First-principles data

rVV10 predicts that the point defect H(i)⁰ in triclinic NbWS4 in P1 (36-atom cell) has a near-Fermi-level density of states (DOS, window half-width ≈ 0.4 eV) of 0.418 states/eV per atom.
r2SCAN+rVV10 gives the point defect Ag(Pt) in tetragonal FePtCu2 in I-4m2 (1 in 8) a near-Fermi-level density of states (DOS, window half-width ≈ 0.4 eV) of 0.568 states/eV per atom, a spin polarization near E_F of -55.89 %, a net spin magnetic moment per cell of 28.67 μ_B and a maximum local spin moment of 3.335 μ_B.
AM05 gives a neutral Ti vacancy in MnTi2O4 in I41/amd (28-atom cell) a near-Fermi-level density of states (DOS, window half-width ≈ 0.4 eV) of 0.389 states/eV per atom, a spin polarization near E_F of -55.65 %, a net spin magnetic moment per cell of 16.09 μ_B and a maximum local spin moment of 4.137 μ_B.
r²SCAN predicts that monoclinic YSn in P21/m has a near-Fermi-level density of states (DOS, window half-width ≈ 0.4 eV) of 0.516 states/eV per atom, a Voigt–Reuss–Hill shear modulus of 37.36 GPa, an E_Hill of 95.04 GPa, a Poisson's ratio (Voigt–Reuss–Hill average) of 0.272, an aggregate compressional wave velocity V_P of 4.366 km/s and a transverse elastic wave velocity in the polycrystal of 2.443 km/s.
BLYP predicts that the point defect Fe(Cu) in orthorhombic PtAgCuAl3 in Pmm2 (1 in 4) has a near-Fermi-level density of states (DOS, window half-width ≈ 0.4 eV) of 0.449 states/eV per atom, a spin polarization near E_F of -12.11 %, a net spin magnetic moment per cell of 1.479 μ_B and a maximum local spin moment of 1.703 μ_B.
LDA gives trigonal Ti3TaAl2C2 in P3m1 a near-Fermi-level density of states (DOS, window half-width ≈ 0.4 eV) of 0.374 states/eV per atom.
optPBE-vdW predicts that V4Mo3Fe in P4/mmm has a near-Fermi-level density of states (DOS, window half-width ≈ 0.4 eV) of 0.818 states/eV per atom, a spin polarization near E_F of 13.29 % and a maximum local spin moment of 1.027 μ_B.
r²SCAN gives tetragonal Y2Ir3GaSi4 in P-4m2 a near-Fermi-level density of states (DOS, window half-width ≈ 0.4 eV) of 0.441 states/eV per atom.
r²SCAN predicts that trigonal Co2Pt3Ni in P-3 has a near-Fermi-level density of states (DOS, window half-width ≈ 0.4 eV) of 0.903 states/eV per atom, a spin polarization near E_F of -57.87 % and a maximum local spin moment of 2.092 μ_B.
LDA predicts that As substituting for Si in Sc2SiTe in R-3m (1 in 7) has a near-Fermi-level density of states (DOS, window half-width ≈ 0.4 eV) of 0.253 states/eV per atom.
r2SCAN-L gives the point defect Cd(Au) in orthorhombic Y2Au in Pnma (1 in 8) a near-Fermi-level density of states (DOS, window half-width ≈ 0.4 eV) of 0.835 states/eV per atom.
rMS-RPBEl gives the point defect V(Ir)⁰ in trigonal Sc3Ir3Ge2Si in P31m (27-atom cell) a near-Fermi-level density of states (DOS, window half-width ≈ 0.4 eV) of 0.401 states/eV per atom.
HSE06 predicts that the point defect Li(Zn) in tetragonal BaAg2Zn2 in I4/mmm (1 in 10) has a near-Fermi-level density of states (DOS, window half-width ≈ 0.4 eV) of 0.426 states/eV per atom.
optB86b-vdW predicts that the point defect Pt(Co) (site 5 of 8) in trigonal Co8NiAg in P3m1 (12.5% Pt) has a near-Fermi-level density of states (DOS, window half-width ≈ 0.4 eV) of 0.973 states/eV per atom, a spin polarization near E_F of -62.31 %, a net spin magnetic moment per cell of 12.63 μ_B and a maximum local spin moment of 1.781 μ_B.
r²SCAN gives ZrTaNb6 in Amm2 a near-Fermi-level density of states (DOS, window half-width ≈ 0.4 eV) of 1.377 states/eV per atom.
TASK predicts that the point defect Ir(Co) (site 1 of 3) in rhombohedral Co3Cu2Al2 in R3m (16.7% Ir) has a near-Fermi-level density of states (DOS, window half-width ≈ 0.4 eV) of 0.655 states/eV per atom, a spin polarization near E_F of -54.09 %, a net spin magnetic moment per cell of 9.495 μ_B and a maximum local spin moment of 2.099 μ_B.